First-principles data

r²SCAN predicts that TiP-type ZrAs has a r2SCAN resistivity of a square wire of width 8 nm at 300 K, including any spin-orbit correction of 54.5 μΩ·cm, a Drude scattering time τ at 300 K of 15.3 fs, a phonon-limited resistivity at 77 K from the Ziman formula (r2SCAN, including any spin-orbit correction) of 5.24 μΩ·cm, a Drude plasma frequency calculated with r2SCAN of 2.95 eV, a temperature coefficient of the phonon-limited resistivity at 300 K (r2SCAN, with any spin-orbit correction) of 0.367 % per K and a r2SCAN electrical resistivity anisotropy ratio (max/min, including any SOC correction) of 1.67.
r²SCAN predicts that TiV$_{2}$C (space group Cmcm) has a r2SCAN resistivity of a square wire of width 8 nm at 300 K, including any spin-orbit correction of 49.7 μΩ·cm, a r2SCAN Drude scattering time τ of electrons at 300 K, including any SOC correction of 9.4 fs, a phonon-limited resistivity at 77 K from the Ziman formula (r2SCAN, including any spin-orbit correction) of 3.08 μΩ·cm, a Drude plasma energy at the r2SCAN level, with any correction for the spin-orbit interaction of 3.32 eV, a temperature coefficient of the phonon-limited resistivity at 300 K of 0.428 % per K and a r2SCAN electrical resistivity anisotropy ratio (max/min, including any SOC correction) of 1.81.
r²SCAN predicts that CdIn5O8 (space group F-43m) has a r2SCAN resistivity of a square wire of width 8 nm at 300 K, including any spin-orbit correction of 86.0 μΩ·cm, a r2SCAN Drude scattering time τ of electrons at 300 K, including any SOC correction of 12.2 fs, a phonon-limited resistivity at 77 K from the Ziman formula (r2SCAN, including any spin-orbit correction) of 3.02 μΩ·cm, a Drude plasma energy at the r2SCAN level, with any correction for the spin-orbit interaction of 2.91 eV, a temperature coefficient of the phonon-limited resistivity at 300 K of 0.439 % per K and a r2SCAN electrical resistivity anisotropy ratio (max/min, including any SOC correction) of 1.00.
r²SCAN predicts that YB4 (space group P4/mbm) has a r2SCAN resistivity of a square wire of width 8 nm at 300 K, including any spin-orbit correction of 33.2 μΩ·cm, a r2SCAN Drude scattering time τ of electrons at 300 K, including any SOC correction of 24.0 fs, an electron-phonon resistivity at 77 K in the Ziman approximation of 1.56 μΩ·cm, a Drude plasma energy at the r2SCAN level, with any correction for the spin-orbit interaction of 3.36 eV, a temperature coefficient of the phonon-limited resistivity at 300 K (r2SCAN, with any spin-orbit correction) of 0.482 % per K and a r2SCAN electrical resistivity anisotropy ratio (max/min, including any SOC correction) of 1.91.
r²SCAN predicts that Ti$_{3}$Nb$_{2}$Mo (space group C2/m) (spin-orbit: if heavy) has a r2SCAN resistivity of a square wire of width 8 nm at 300 K, including any spin-orbit correction of 65.7 μΩ·cm.
r²SCAN predicts that Cu$_{7}$Al (space group Fm$\bar{3}$m) has a r2SCAN resistivity of a square wire of width 8 nm at 300 K, including any spin-orbit correction of 13.3 μΩ·cm, a r2SCAN Drude scattering time τ of electrons at 300 K, including any SOC correction of 22.3 fs, a phonon-limited resistivity at 77 K from the Ziman formula (r2SCAN, including any spin-orbit correction) of 0.52 μΩ·cm, a Drude plasma energy at the r2SCAN level, with any correction for the spin-orbit interaction of 7.89 eV, a temperature coefficient of the phonon-limited resistivity at 300 K of 0.367 % per K and a r2SCAN electrical resistivity anisotropy ratio (max/min, including any SOC correction) of 1.00.
r²SCAN gives ScNb$_{2}$B$_{6}$ (space group P6/mmm) a r2SCAN resistivity of a square wire of width 8 nm at 300 K, including any spin-orbit correction of 20.0 μΩ·cm, a r2SCAN Drude scattering time τ of electrons at 300 K, including any SOC correction of 16.9 fs, a phonon-limited resistivity at 77 K from the Ziman formula (r2SCAN, including any spin-orbit correction) of 0.51 μΩ·cm, a Drude plasma energy at the r2SCAN level, with any correction for the spin-orbit interaction of 6.04 eV, a temperature coefficient of the phonon-limited resistivity at 300 K (r2SCAN, with any spin-orbit correction) of 0.487 % per K and an electrical resistivity anisotropy ratio (max/min) of 1.18.
r²SCAN predicts that Y$_{5}$AlS$_{4}$ (space group I4/m) has a r2SCAN resistivity of a square wire of width 8 nm at 300 K, including any spin-orbit correction of 38.8 μΩ·cm, a r2SCAN Drude scattering time τ of electrons at 300 K, including any SOC correction of 12.8 fs, a phonon-limited resistivity at 77 K from the Ziman formula (r2SCAN, including any spin-orbit correction) of 3.77 μΩ·cm, a Drude plasma energy at the r2SCAN level, with any correction for the spin-orbit interaction of 3.72 eV, a temperature coefficient of the phonon-limited resistivity at 300 K (r2SCAN, with any spin-orbit correction) of 0.374 % per K and an electrical resistivity anisotropy ratio (max/min) of 1.38.